Crystal	System	Functional	Remark	Result
the gas-phase reaction Al(CH3CH(CH2)CH3)2(MeCp) → Al(CH3CH(CH2)CH3)(MeCp) + CH3CH(CH2)CH3	-	rev-vdW-DF2//PBE0-D3(BJ)	not checked against measurements	molar enthalpy of reaction at 298 K 285.8 kJ/mol
gas-phase reaction Al(Me-amd)Cl2 → AlCl2 + Me-amd	Me-amd: N,N'-dimethylacetamidinate	r²SCAN-D4//PBE0-D3(BJ)	not checked against measurements	molar enthalpy of reaction at 298 K 489.0 kJ/mol
gas-phase reaction CH3NNH → CH3NN + H	-	CCSD(T)//PBE0-D3(BJ)	not checked against measurements	molar enthalpy of reaction at 298 K 274.2 kJ/mol
gas-phase reaction MoCl5 + SiH3OSiOSiH3 → Mo(SiCl(OSiH3)2)Cl4	second reactant: a molecular model of a twofold Si, which is a silylene; surface modeled: silica	PBE0-D3(BJ)//ωB97X-D3(BJ)	not checked against measurements; the new group bends back onto the metal, which a surface may not allow	enthalpy change from reactants to products at 298 K -229.3 kJ/mol
the gas-phase reaction ScF3 + H2O → ScF2(OH) + HF	-	r²SCAN-D4//PBE0-D3(BJ)	not checked against measurements	reaction enthalpy change, ΔH_rxn (298 K) 54.8 kJ/mol
the gas-phase reaction Rh(thd)(C2H4)2 + H2 → RhH(C2H4)2 + Hthd	thd: 2,2,6,6-tetramethyl-3,5-heptanedionato	r²SCAN-D4//PBE0-D3(BJ)	not checked against measurements	reaction enthalpy change, ΔH_rxn (298 K) 135.2 kJ/mol
gas-phase reaction In(OMe)3 + HF → InF(OMe)2 + MeOH	-	ωB97M(2)//PBE0-D3(BJ)	not checked against measurements	reaction enthalpy change, ΔH_rxn (298 K) -35.2 kJ/mol
gas-phase reaction CH3F → CH2F + H	-	CCSD(T)//PBE0-D3(BJ)	not checked against measurements	molar enthalpy of reaction at 298 K 421.8 kJ/mol
gas-phase reaction Al(CH3O)I2 → Al(CH3O)I + I	-	ωB97M(2)//PBE0-D3(BJ)	not checked against measurements	molar enthalpy of reaction at 298 K 334.4 kJ/mol
gas-phase reaction iPr-dad → CH3CH(CH3)NCHCHNCHCH3 + CH3	iPr-dad: 1,4-diisopropyl-1,4-diazabutadiene	rev-vdW-DF2//PBE0-D3(BJ)	-	molar enthalpy of reaction at 298 K 274.1 kJ/mol
the gas-phase reaction BH2(OMe) → BH + MeOH	-	PBE0-D3(BJ)	not checked against measurements	reaction enthalpy change, ΔH_rxn (298 K) 516.5 kJ/mol; molar reaction entropy Δ_rS_m at 298 K and 1 bar 143 J/(mol K)
gas-phase reaction Rh(EtCp)(chd) → Rh(cyclo[CH2CHCHCHCHCH]) + cyclo[C(CH2CH3)CHCH2CHCH]	chd: 1,3-cyclohexadiene	CCSD(T)//PBE0-D3(BJ)	not checked against measurements; a ground state's spin is unsure	molar enthalpy of reaction at 298 K 367.8 kJ/mol
gas-phase reaction CoHCl → Co + HCl	-	CCSD(T)//PBE0-D3(BJ)	not checked against measurements	reaction enthalpy change, ΔH_rxn (298 K) 183.3 kJ/mol
gas-phase reaction Ga(iPr)3 + HF → Ga(iPr)2F + C3H8	-	CCSD(T)//PBE0-D3(BJ)	-	reaction enthalpy change, ΔH_rxn (298 K) -127.5 kJ/mol
gas-phase silylation reaction AlH(CH₃)₂ + SiH₄ → AlH(SiH₃)(CH₃) + CH₄	-	r²SCAN-D4//ωB97X-D3(BJ)	not checked against measurements	enthalpy change from reactants to products at 298 K -5.1 kJ/mol
gas-phase silylation TiCpCl3 + SiH4 → Ti(SiH3)Cl3 + CpH	-	r²SCAN-D4//ωB97X-D3(BJ)	not checked against measurements	enthalpy change from reactants to products at 298 K 189.9 kJ/mol
gas-phase reaction ZnH(NiPr2) → ZnH2 + iPrN=CMe2	-	ωB97M(2)//PBE0-D3(BJ)	not checked against measurements	reaction enthalpy change, ΔH_rxn (298 K) 102.3 kJ/mol
gas-phase ligand exchange Ir(MeCp)(cod) + Al(CH3)3 → Ir(CH3)(cod) + Al(MeCp)(CH3)2	cod: 1,5-cyclooctadiene	ωB97M-V//ωB97X-D3(BJ)	not checked against measurements	enthalpy change from reactants to products at 298 K 183.3 kJ/mol; ΔG_r at 1 bar and 100 °C 175.2 kJ/mol; ΔG_r at 1 bar and 200 °C 172.6 kJ/mol; ΔG_r at 1 bar and 300 °C 169.9 kJ/mol; ΔG_r at 1 bar and 400 °C 167.1 kJ/mol
gas-phase reaction Ni(dmap)2 + NH3 → Ni(NH2)(dmap) + Hdmap	dmap: 1-dimethylamino-2-propoxo	CCSD(T)//PBE0-D3(BJ)	not checked against measurements; a ground state's spin is unsure	reaction enthalpy change, ΔH_rxn (298 K) 149.3 kJ/mol
the gas-phase addition CrO2Cl2 + CH3OH → CrO(CH3O)(OH)Cl2	-	r²SCAN-D4//ωB97X-D3(BJ)	not checked against measurements	enthalpy change from reactants to products at 298 K 24.1 kJ/mol
gas-phase reaction Ge(vinyl)Cl3 → GeHCl3 + C2H2	-	r²SCAN-D4//PBE0-D3(BJ)	not checked against measurements	reaction enthalpy change, ΔH_rxn (298 K) 191.0 kJ/mol
gas-phase reaction TiCl3(NEt2) → TiHCl3 + EtN=CHMe	-	ωB97M-V//PBE0-D3(BJ)	not checked against measurements	reaction enthalpy change, ΔH_rxn (298 K) 208.1 kJ/mol; Gibbs free energy of reaction at 298 K and 1 bar 155 kJ/mol; Gibbs free energy of reaction at 500 K and 1 bar 116 kJ/mol; Gibbs free energy of reaction at 700 K and 1 bar 77 kJ/mol
gas-phase reaction Zr(CH3)2Cp2 → Zr(CH3)2Cp + Cp	-	ωB97M-V//PBE0-D3(BJ)	not checked against measurements	molar enthalpy of reaction at 298 K 432.5 kJ/mol
gas-phase reaction Ba(OMe)2 → BaH(OMe) + HCHO	-	CCSD(T)//PBE0-D3(BJ)	not checked against measurements	reaction enthalpy change, ΔH_rxn (298 K) 248.3 kJ/mol